Simulation summary

| formula | space group | theory | lattice constant a [Å] | lattice constant c [Å] | density [g/cm³] | mean distance to the nearest neighbour [Å] |
|---|---|---|---|---|---|---|
| KLaSn₂O₆ | P4/mmm | PBEsol | 4.048 | 8.176 | 6.340 | 2.185 |